Computed values

Task: estimate the DFT-r2SCAN result for an O atom (bonded to 2 In and 2 Zn; 3.03 Å from the defect) at an O vacancy with one H 3.3 Å away (charge -1; as H on metal; the missing O was bonded to 3 In and 1 Zn; the metals nearest to the vacant site are In at 1.8 Å, In at 1.9 Å, In at 2.0 Å, In at 3.4 Å and In at 3.5 Å) in amorphous In-Zn-O with In:Zn = 2:1 (remark: not checked against measurements; a learned potential made the glass; metals trap two of the electrons, and in HSE06 such forms are almost never as stable as charge +1; without the cell's charged background, about 0.2 eV higher per unit of positive charge; with the core hole its sign may differ).
Answer: initial-state O 1s binding-energy shift (relative to its element's mean in the defect-free film) 0.05 eV and initial-state O 1s binding-energy shift (relative to the same atom without the defect) -0.01 eV

Q: What does DFT-HSE06 give for an Ir interstitial defect in beta-silicon nitride (charge +2, spin 1/2, about Ci symmetry, nucleus: Ir with 6 N at 2.26 to 2.54 Å, part of the defect and with the most spin) (remark: transition-metal guests' couplings missed their lab check; much of the isotropic part may be the PAW potential's error; the PAW potential made test molecules' isotropic parts too large; the orbital term is left out, and may be large; the isotropic part lacks core polarization; in a test radical the isotropic part was over 25% off the all-electron value)?
A: The principal ¹⁹³Ir hyperfine value (smallest in size) is 8.93 MHz, the principal ¹⁹³Ir hyperfine value (middle in size) is -15.7 MHz and the principal ¹⁹³Ir hyperfine value (largest in size) is 45.1 MHz.

Q: What does PBE0-D3(BJ)/SMD//B3LYP-D4 give for the Si-N bond-breaking reaction in wet etching of silicon nitride (modeled as a Si(NH2)(OH)2-N(SiH3)2 cluster) by aqueous OH⁻ with N(CH3)4⁺ (3 additional explicit water molecules, 1 M preassociated etchant, associative pathway) (remark: this method missed its lab check; the change with temperature is unreliable; ωB97M-V's Si-N barriers are far below those from measured etch rates)?
A: The log10 of the Eyring rate per bond in s⁻¹ (80 °C, 1 mol/L of preassociated etchant) is 3.0.

Task: estimate the DFT-r2SCAN result for the 11 non-hydroxyl O atoms (those within 4 Å of the defect) at interstitial H (charge -1; as a hydroxyl; nearest metals In at 2.6 Å, Zn at 2.8 Å, In at 2.8 Å, In at 2.9 Å and In at 3.0 Å) in amorphous oxide with a metal composition of In:Ga:Zn = 3:1:1 (remark: not checked against measurements; a learned potential made the glass; it may ionize in a larger cell; metals trap two of the electrons, and in HSE06 such forms are almost never as stable as charge +1; includes a lasting rearrangement of the glass; without the cell's charged background, about 0.2 eV higher per unit of positive charge).
Answer: mean initial-state O 1s binding-energy shift (relative to the same atoms without the defect) -0.18 eV

Task: estimate the TASK on r²SCAN+rVV10 geometries result for a short-circuited W(110)/Hf0.5Zr0.5O2(001)/W(110) capacitor with a polar Pca2_1 film (8 cation planes, ordered alloy, bcc W strained to fit the film, single-domain abrupt model, P vs cubic fluorite, top-interface electrode layer of Pt instead of W, P↓ away from the top) (remark: the same calculation in HSE06 missed its lab check; an electrode reconstructed).
Answer: electron barrier (interface that the polarization points away from) 2.63 eV, electron barrier (interface that the polarization points toward) 2.43 eV, hole barrier (interface that the polarization points away from) 2.69 eV and hole barrier (interface that the polarization points toward) 2.90 eV

Q: What does transition-state theory on r²SCAN+rVV10 give for the reaction O-H* + InEt2(hmds) → O-InEt2* + SiMe3(NHSiMe3) (first ligand exchange; hmds = bis(trimethylsilyl)amido) on hydroxylated cubic bixbyite In2O3(111) with 3.4 bridging OH groups per nm² (1.78 nm² surface cell) (remark: this method missed its lab check on barriers; the products lie above the transition state)?
A: The log10 of the rate constant of crossing the barrier in s⁻¹ (from the adsorbed state, 100 °C) is 11.4, the log10 of the rate constant of crossing the barrier in s⁻¹ (from the adsorbed state, 200 °C) is 11.7, the log10 of the rate constant of crossing the barrier in s⁻¹ (from the adsorbed state, 300 °C) is 12.0 and the log10 of the rate constant of crossing the barrier in s⁻¹ (from the adsorbed state, 400 °C) is 12.2.

Q: What does a mean-field microkinetic model on rev-vdW-DF2 (worse than guessing on published processes) give for thermal TaSi2 ALD on TaSi2(10-12) with Si termination (TaCp(CO)4 precursor pulse, then SiH2Cl2 co-reactant pulse) (doses: 10 Pa for 2 s then 100 Pa for 10 s, with 5 s purges) (remark: this model missed its lab check; the model has no sink for the precursor's carbon, so any that stays limits growth; some by-products' volatility is assumed; saturation is unsure, as dense layers rebuild the surface; no growth of TaSi2, with solid SiC favoured; that may be false, as this functional puts deposition too far uphill)?
A: The net Si growth per cycle (400 °C) is -0.0051 atoms/nm².

Task: estimate the r²SCAN on HSE06 geometries result for the Al-B pair (Al_B–B_N) in h-boron nitride (at the measured lattice, charge +1, spin 1/2, about Cs symmetry, nucleus: Al with 3 N at 1.77 to 1.99 Å, part of the defect, 2.19 Å from the atom with the most spin).
Answer: net spin on the atom (in its Voronoi cell) 0.124 electrons

Q: What does rev-vdW-DF2 give for the band of the torsion of SH2 bonded to Zn (one mode per cell) at the reacting site before the step S-H* + HfCl4 → S-HfCl3* + HCl on one-third dissociated H2S monolayer on zinc-blende ZnS(110) (one molecule per surface Zn, fragments SH and H) (cell area 1.2 nm²)?
A: The harmonic wavenumber is 336 cm-1.

Task: estimate the DFT-r2SCAN result for an O atom (bonded to 2 Ga and 1 Zn; 2.49 Å from the defect) at an O vacancy with one H 2.4 Å away (charge -1; as H on metal; the missing O was bonded to 3 In and 1 Ga; the metals nearest to the vacant site are Ga at 1.4 Å, In at 1.9 Å, In at 2.1 Å, In at 2.5 Å and Ga at 3.4 Å) in amorphous InGaZnO4 (remark: such values missed their lab check; a learned potential made the glass; it may ionize in a larger cell; metals trap two of the electrons, and in HSE06 such forms are almost never as stable as charge +1).
Answer: quadrupole coupling C_Q of ¹⁷O 5.56 MHz and field-gradient asymmetry η 0.44

Task: estimate the r²SCAN+rVV10 result for Ge_1 on Cu(110).
Answer: distance to the nearest Cu atom (at the easiest hop's saddle) 2.29 Å, height above the clean surface's outermost atom (at the easiest hop's saddle) 1.15 Å, Bader charge (at the easiest hop's saddle) 0.05 e and magnitude of its Hirshfeld spin moment (at the easiest hop's saddle) 0.00 μB

Q: What does DFT-r2SCAN give for an O atom (bonded to 1 In, 1 Ga and 1 Zn; 3.61 Å from the defect) at interstitial H (charge -1; as H on metal; nearest metals Ga at 1.6 Å, In at 1.9 Å, Ga at 2.9 Å, In at 3.3 Å and Ga at 3.4 Å) in amorphous In-Ga-Zn oxide (In:Ga:Zn = 2:3:1) (remark: such values missed their lab check; a learned potential made the glass; usually not the lowest form at this charge; includes a lasting rearrangement of the glass)?
A: The quadrupole coupling C_Q of ¹⁷O is 5.98 MHz and the field-gradient asymmetry η is 0.53.

Q: What does DFT-HSE06 give for a Mo interstitial defect in wurtzite gallium(III) nitride (charge +3, spin 3/2, about Cs symmetry, nucleus: Ga with 4 N at 1.94 to 1.96 Å, 3.89 Å from the atom with the most spin) (remark: the isotropic part lacks core polarization)?
A: The principal ⁶⁹Ga hyperfine value (smallest in size) is 10.8 MHz, the principal ⁶⁹Ga hyperfine value (middle in size) is 11.6 MHz and the principal ⁶⁹Ga hyperfine value (largest in size) is 15.7 MHz.

Task: estimate the LDA on r²SCAN+rVV10 geometries result for an unsupported (110) nanosheet comprising 2 cationic layers of t-Hf0.5Zr0.5O2 (P42/nmc) (indexed on a 3.6 × 3.6 × 5.2 Å cell, Hf and Zr in alternate planes, in-plane lattice relaxed, with areas as cut, bare) (remark: not checked against measurements; the film left that phase as it relaxed, and what it became depends on the search).
Answer: excess energy per surface area (mean of both faces, relative to the crystal) 0.944 J/m², energy relative to the bulk monoclinic (P21/c) phase 857.4 meV per cation and magnitude of the difference between its faces' vacuum levels 0.00 eV

Task: estimate the DFT-HSE06 result for Ga-site Rh in zinc-blende gallium(III) phosphide (F-43m) (lowest-energy structure taken separately for each charge) (remark: not checked against measurements).
Answer: change in formation energy at a hydrostatic volume change of -1.5% (charge +1, Fermi level at the valence band top) -31 meV, change in formation energy at a hydrostatic volume change of +1.5% (charge +1, Fermi level at the valence band top) 30 meV, change in formation energy at -2% biaxial strain in the (001) plane in the most favourable orientation (charge +1, Fermi level at the valence band top) -89 meV, change in formation energy at +2% biaxial strain in the (001) plane in the most favourable orientation (charge +1, Fermi level at the valence band top) 105 meV, change in formation energy at -1% strain under uniaxial stress along [110] in the most favourable orientation (charge +1, Fermi level at the valence band top) 29 meV and change in formation energy at +1% strain under uniaxial stress along [110] in the most favourable orientation (charge +1, Fermi level at the valence band top) -9 meV

Task: estimate the HSE06 on r²SCAN geometries result for an In atom (bonded to 6 O; 3.96 Å from the defect) at an O vacancy holding two H (charge +2; as one H on metal and a hydroxyl; the missing O was bonded to 3 In and 1 Ga; nearest metals In at 2.1 Å, Ga at 2.2 Å, In at 2.2 Å, In at 2.5 Å and In at 3.4 Å) in amorphous In-Ga-O with In:Ga = 3:1 (remark: such values missed their lab check, which had only other elements; a learned potential made the glass).
Answer: quadrupole coupling C_Q of ¹¹⁵In -263 MHz

Task: estimate the optB88-vdW on rev-vdW-DF2 geometries result for an ordered monolayer of the aminosilane C16H37NSi (O-H* + R-SiMe2(NMe2) → O-SiMe2R* + HNMe2, R = dodecyl) on Si(111), with one OH on each top Si atom (coverage 2.23 molecules nm⁻², 2 per surface cell) (remark: this kind of calculation missed its lab check; such changes were mostly too negative).
Answer: change in work function on coating (the step in the vacuum level, with no band bending) -0.20 eV

Task: estimate the rev-vdW-DF2 result for an ordered monolayer of the alcohol C12H26O (R-OH → RO* + ½ H2, R = dodecyl) on bare Ta(110) (3.72 molecules per nm², 2 per cell) (remark: this kind of calculation missed its lab check).
Answer: monolayer thickness (from the uncoated surface's top atom to the molecules', not counting H) 11.5 Å

Q: What does DFT-r2SCAN give for an O atom (neighbours Ga at 1.85 Å (which has 4 O), Ga at 1.91 Å (5 O), Ga at 2.10 Å (5 O); 2.45 Å from the defect) at interstitial H (charge -1; as H on metal; nearest metals Ga at 1.5 Å, Ga at 2.6 Å, Ga at 2.7 Å, In at 2.8 Å and Ga at 3.1 Å) in amorphous In-Ga-O with In:Ga = 1:5 (remark: not checked against measurements; a learned potential made the glass; usually not the lowest form at this charge; includes a lasting rearrangement of the glass; without the cell's charged background, about 0.2 eV higher per unit of positive charge; with the core hole its sign may differ)?
A: The initial-state O 1s binding-energy shift (relative to its element's mean in the defect-free film) is -0.55 eV and the initial-state O 1s binding-energy shift (relative to the same atom without the defect) is -0.53 eV.

Task: estimate the r²SCAN+rVV10 result for the reaction P-O + CH3OH → P-OCH3 + H-O of one molecule with one P-O bond in BPSG with an atomic ratio B:P:Si = 3:2:14 (modeled as Si28B6P4O75) (at one P–O–Si linkage of 151° chosen for a low-energy product, scissile bond 1.57 Å, 4 O around the attacked P, 1 P and 1 Si around the leaving O) (remark: this method missed its lab check on reaction energies; the glass is a bond-switching model).
Answer: reaction energy (from the free gas and the empty glass, negative if favourable) -0.83 eV

Q: What does PBEsol ΔSCF on r²SCAN+rVV10 geometries give for a C atom (in C7H12HfNO; bonded to 3 H and N; one of 2 alike) of the adsorbed product of the step O-Hf(C5H5)(NMe2)2* + H2O → O-Hf(C5H5)(NMe2)(OH)* + HNMe2 (earlier: HfCp(NMe2)3 binds at O-H and loses NMe2 as HNMe2) on a-HfO2 (6.7 OH/nm²) (surface concentration Γ = 0.84 nm⁻²) (remark: its lab check passed, but had no case like this; one small patch, and a learned potential made the glass; the product may have lower forms)?
A: The core-level C 1s binding energy (from the vacuum level of the adsorbate-free surface, calibrated to one measured line) is 290.04 eV.

Q: What does HSE06 ΔSCF on r²SCAN+rVV10 geometries give for a C atom (in CH3Al; bonded to 3 H and Al) of reacted AlMe3 (split into CH3Al (on O), CH3 (on O) and CH3CuO (with CuO from the slab, with no bond to the surface)) on bare Cu2O(111) surface (surface concentration Γ = 0.81 nm⁻²) (remark: not checked against measurements; another termination may be more stable; the surface is metastable, as it has a lower form; includes a rearrangement of the slab; other products may be lower)?
A: The core-level C 1s binding-energy shift (relative to C bonded to 3 H and Al in gaseous AlMe3) is -0.61 eV.

Task: estimate the rev-vdW-DF2 result for ZrF on the Al-terminated (110) surface of D0₂₃ ZrAl3 (remark: this method missed its lab check).
Answer: formation energy (against Zr(s), HF(g) and H2(g)) -2.05 eV

Q: What does harmonic transition-state theory on r²SCAN+rVV10//rev-vdW-DF2 give for the SiH2Cl2* → SiHCl2* + H* step on CsCl-type RuSi(110) with Ru/Si termination and a PF3 precoverage of 3.1 nm⁻² (surface cell area 0.97 nm²) (remark: the same calculation in rev-vdW-DF2 missed its lab check on clean surfaces' barriers; it may split as it lands)?
A: The log10 of the forward rate constant in s⁻¹ (200 °C) is 11.2, the log10 of the forward rate constant in s⁻¹ (300 °C) is 11.5 and the log10 of the forward rate constant in s⁻¹ (400 °C) is 11.8.

Task: estimate the ωB97M-V/SMD//B3LYP-D4 result for the aqueous cleavage of the Si-O bond of Si(OSiH3)F2-OSiH3 (a cluster model of SiO2) by F⁻ (4 further explicit waters, etchant at 1 mol/L, associative path) (remark: this method missed its lab check).
Answer: gas-phase electronic part of the Gibbs energy barrier at 25 °C 103.8 kJ/mol, continuum solvation part of the Gibbs energy barrier at 25 °C -52.3 kJ/mol, zero-point part of the Gibbs energy barrier at 25 °C -10.5 kJ/mol, thermal enthalpy part of the Gibbs energy barrier at 25 °C -6.9 kJ/mol and entropic (-TΔS) part of the Gibbs energy barrier at 25 °C 15.6 kJ/mol

Task: estimate the r²SCAN-D4//ωB97X-D3(BJ) (ωB97X-V for some structures) result for the gas-phase oxidative addition Ru(cymene) + CH3OH → RuH(cymene)(CH3O) (cymene: p-cymene) (remark: the same calculation in ωB97M-V missed its lab check on activation energies).
Answer: activation enthalpy at 298 K (from separated reactants, singlet path) -42.8 kJ/mol

Q: What does ωB97X-D3(BJ) give for gaseous CoCp(CO)(NMe3)⁻ (doublet, in loosely held pieces, anion of: carbonyl(cyclopentadienyl)(trimethylamine)cobalt)?
A: The Hirshfeld charge on the Co atom is -0.07 e and the Hirshfeld spin population on the Co atom is 1.31.

Q: What does DFT-HSE06 give for an As vacancy near the As-terminated In0.5Ga0.5As(001)/Al2O3 interface (1.1 Å into the In0.5Ga0.5As from interface 1, the upper As-terminated (001) face of In0.5Ga0.5As against Al2O3, at a site bonded to 1 Al + 1 Ga + 1 In, Fermi level at the VBM of In0.5Ga0.5As, against grey As) (remark: one site in one model; a charge may be bound only by the small cell; not checked against measurements)?
A: The formation energy (charge 0) is 1.57 eV.

Q: What does PBEsol on HSE06 geometries give for Zr-site Au in monoclinic zirconium dioxide (P21/c) (charge -2, spin 1/2, about C1 symmetry, nucleus: Zr with 7 O at 2.07 to 2.30 Å, 3.05 Å from the atom with the most spin)?
A: The net spin on the atom (in its Voronoi cell) is 0.002 electrons.

Q: What does LAK with a full core hole on r²SCAN geometries give for an O atom (neighbours Ga at 1.90 Å (which has 4 O), Zn at 2.02 Å (4 O), In at 2.13 Å (5 O), In at 2.32 Å (5 O); 1.67 Å from the defect) at an O vacancy (charge +2; the missing O was bonded to 2 In, 1 Ga and 1 Zn; nearest metals Ga at 1.6 Å, Zn at 2.1 Å, In at 2.6 Å, In at 2.8 Å and Zn at 3.4 Å) in amorphous oxide with a metal composition of In:Ga:Zn = 2:1:2 (1 eV broadening, energies calibrated against the measured ZnO peak) (remark: not checked against measurements; a learned potential made the glass)?
A: The peak cross-section of the O K-edge absorption (1st of 4 peaks) is 1.13 Mb, the peak cross-section of the O K-edge absorption (2nd of 4 peaks) is 0.64 Mb, the peak cross-section of the O K-edge absorption (3rd of 4 peaks) is 0.46 Mb and the peak cross-section of the O K-edge absorption (4th of 4 peaks) is 0.48 Mb.

Task: estimate the optB86b-vdW on r²SCAN geometries result for Ti-site Be in titanium trialuminide (TiAl3) (I4/mmm) (chemical-potential range limited by precipitation of the pure elements or by vacancies forming spontaneously, without other compounds as competing phases) (remark: not checked against measurements).
Answer: solution energy (Ti-rich, Be from bulk Be) 2.94 eV and solution energy (Al-rich, Be from bulk Be) 1.33 eV

Q: What does DD-PBE0 on HSE06 geometries give for Y on La's site next to a vacancy of O in hexagonal La2O3 (P-3m1) (charge -1, spin 1/2, on the O site with 6 La at a mean 2.73 Å, about C1 symmetry, nucleus: La with 7 O at 2.35 to 2.83 Å, 3.84 Å from the atom with the most spin) (remark: this charge is never the stable one; the defect's images may have set the spin's place; the isotropic part lacks core polarization)?
A: The isotropic ¹³⁹La hyperfine coupling a is -10.6 MHz and the axial ¹³⁹La hyperfine coupling b (A∥ = a + 2b) is 3.96 MHz.